DFT results

compound; symmetry; case; method; energy difference ΔE with respect to the unstrained lattice [meV/atom]; mean biaxial stress (tension positive) [GPa]
PtS3SeSn; #156; -2.4% biaxial strain in (0001), no Poisson relaxation; PBE+D3(BJ); 15.77; -5.216
HfSSi; #129; -1% biaxial strain parallel to (001); MACE-MPA-0 (machine-learned potential); 3.475; -3.401
ordered Mg0.25Zn0.75O; #121; +1.5% biaxial strain parallel to (100); GGA-PBE; 1.634; 1.428
HgZnSSe; P3m1; -1.2% biaxial strain in the (10-10) plane; Stillinger-Weber (force field); 2.404; -1.337